Computed values

formula	space group	case	functional	N(E) within ~0.4 eV of EF [states/eV per atom]
YTiNbIr2	No. 119	Au substituting for Ir (Au_Ir), on 1 of 10 sublattice sites	HSE	0.533
Ta5Si3 (pentatantalum trisilicide)	No. 69	Pt substituting for Si (Pt_Si) (10-fold site), on 1 of 12 sublattice sites	HSE	0.251
Sc2Ir5P2	No. 123	neutral vacancy on the Ir sublattice (V_Ir) (14-fold site), calculated in a cell of 36 atoms	HSE	0.240
Y2Pt3Cu	No. 194	Ta substituting for Y (Ta_Y), on 1 of 12 sublattice sites	AM05	0.502